Computed values

crystal & system & theory & remark & layer-projected DOS at the Fermi energy, cation layer 7 [per eV per cation] & layer-projected DOS at the Fermi energy, cation layer 8 [per eV per cation] \\
\hline
a shorted capacitor of wurtzite ZnO (0001) between Ag(111) electrodes & 8 cation planes thick, fcc Ag strained to fit the film, abrupt single-domain model, planes counted from the interface that the polarization points away from & r²SCAN+rVV10 & not checked against measurements & 0.0068 & 0.057 \\